First-principles data

According to r2SCAN shifted to the HSE06 gap, BaGa₂O₈Si₂ (C2/c) has an energy at which direct absorption first reaches 1 per micrometre of 6.69 eV, a computed absorption onset energy minus bandgap of 0.69 eV, an energy at which direct absorption first reaches 10 per micrometre of 7.31 eV, an α_dir(589 nm) of 0.00 per μm and an ideal PCE at 0.5 μm absorber thickness (direct transitions only) of 0.0 %.
At the r²SCAN level, Ge₄La₂Rh₃Sc (P4̄m2) shows a L* value of 73, a CIELAB a* of 1, a CIELAB b* of 4 and a C* of 4.
At the r²SCAN level, Ag₂F₆La (C2/m) shows a Curie point temperature of 94 K, a mean-field transition temperature T_MF of 178 K, a paramagnetic Curie–Weiss temperature of 178 K and an energy width of the spin-wave spectrum of 372 meV.
According to r²SCAN, CaPd₈Pt₄ (I4/mmm) has an average Ca Bader charge of 1.50 e, an average Pd Bader charge of -0.03 e and an average Pt Bader charge of -0.31 e.
According to r²SCAN, Co₃NiRh₄ (I4/mmm) has a g(E_F) of 0.86 per eV per atom.
At the r2SCAN shifted to the HSE06 gap level, CsCuHfS₃ (Cmcm) shows a computed absorption onset energy minus bandgap of 0.04 eV, an energy at which direct absorption first reaches 10 per micrometre of 3.04 eV, an α_dir(589 nm) of 1.6 per μm and an ideal PCE at 0.5 μm absorber thickness (direct transitions only) of 24.2 %.
At the r2SCAN+rVV10 level, C₁₅H₁₄N₂O₃ (Cc) shows a C 2p orbital occupancy per atom of 2.7, an occupied C 2p band center relative to the valence band maximum of -5.19 eV, a H 1s orbital occupancy per atom of 0.6, an occupied H 1s band center relative to the valence band maximum of -5.74 eV, an O 2p orbital occupancy per atom of 4.4 and an occupied O 2p band center relative to the valence band maximum of -4.94 eV.
At the r²SCAN level, AgPd₆Rh (C2/m) shows a Curie point temperature of 489 K, a mean-field transition temperature T_MF of 685 K, a paramagnetic Curie–Weiss temperature of 549 K and an energy width of the spin-wave spectrum of 923 meV.
According to r2SCAN+rVV10, C₂₆H₃₇ClO₆SSi (P1) has a splitting of the top two valence bands of 0.18 eV.
At the r²SCAN level, Bi₂SiZr₆ (P6̄2m) shows a reflection dip wavelength λ_dip of 460 nm and a dip reflectance of 34 %.
At the r²SCAN level, Ca2ScPt7As3 (I-4m2) shows a (ρλ)_max (worst transport axis) of 59.5 ×10⁻¹⁶ Ω m².
According to r²SCAN, IrRh₂V (Ama2) has a Drude plasma energy ħΩ_p of 4.85 eV, a r.m.s. Fermi speed of 5.06 ×10⁵ m/s, a product of electrical resistivity ρ and carrier mean free path λ of 11.0 ×10⁻¹⁶ Ω m², an ω_p,min of 4.80 eV, a maximum plasma frequency of 4.89 eV and an electrical resistivity times electron mean free path (ρ·λ) for transport along the best axis of 10.0 ×10⁻¹⁶ Ω m².
At the r²SCAN level, LaPtAl (Pbcm) shows a (ρλ)_max (worst transport axis) of 44.4 ×10⁻¹⁶ Ω m².
According to r2SCAN+rVV10, CsPdS (C2/m) has a mean Bader basin volume V_Bader of Cs of 36.8 Å³, a mean Bader basin volume V_Bader of Pd of 21.2 Å³ and a mean Bader basin volume V_Bader of S of 28.7 Å³.
At the r²SCAN level, La₂Si₂Sn (P4/mbm) shows a 450 nm reflectance of 53 %, a 550 nm reflectance of 54 %, a 633 nm reflectance of 52 % and a 650 nm reflectance of 53 %.
According to r2SCAN+U shifted to the HSE06 gap, MnO₂₄P₆Ti₅ (P1) has a RI at 589 nm (vibration direction 35° from a) of 1.48, a RI at 589 nm (vibration direction 56° from a) of 1.87 and a refractive index at 589 nm at 53° to the c axis of 1.89.